With rigid-ion Morse (force field), we obtain for BaSr<sub>2</sub>Sc<sub>4</sub>O<sub>9</sub> (barium strontium scandium oxide) in #166 a single-crystal elastic constant C44 of 52.83 GPa, an ω<sub>max</sub>(Γ) of the simulation cell of 852.4 cm⁻¹, a Poisson's ratio (Hill) of 0.279, a longitudinal sound velocity v<sub>l</sub> (polycrystalline) of 6.929 km/s, a v<sub>t</sub> (polycrystal) of 3.834 km/s and a Debye temperature from elastic constants of 523.8 K.